With r²SCAN+U, we obtain for CoNi2Li3O6 (space group C2/m) a mean spins with what they induce (Ni) of 1 μB. Calculations on SrY6OsBr12 (space group R-3) with DFT-r2SCAN yield a mean spins with what they induce (Y) of 0.35 μB and a mean spins with what they induce (Os) of 0.11 μB.